Calculated properties

bare Mo(110) versus amorphous Si3N4 with 4.3 NH2 and 4.3 NH per nm², initial uptake of Mo(C6H6)2 after the inhibitor acetylacetone (enol) (100 Pa; a full layer wherever it stays), under 10 Pa of precursor
functional: transition-state theory on rev-vdW-DF2//r2SCAN+rVV10 (no better than guessing on published processes)
remark: this method missed its lab check on sticking probabilities; first steps on ideal surfaces, not a film's selectivity; one patch of a glass that a learned potential made; the limits are for a further step that takes 1 s or no time; the slab has a lower form; this approach missed its lab check on selectivity; uptake on Mo(110) is rough; uptake on Si3N4 may be too low
lower limit of log10 of the uptake-rate ratio Mo(110)/Si3N4 at 150 °C: -5.7
lower limit of log10 of the uptake-rate ratio Mo(110)/Si3N4 at 250 °C: -3.8
lower limit of log10 of the uptake-rate ratio Mo(110)/Si3N4 at 350 °C: -2.5
upper end of the range of log10(rate on Mo(110) / rate on Si3N4) for uptake at 150 °C: -2.1
upper end of the range of log10(rate on Mo(110) / rate on Si3N4) for uptake at 250 °C: -1.0
upper end of the range of log10(rate on Mo(110) / rate on Si3N4) for uptake at 350 °C: -0.4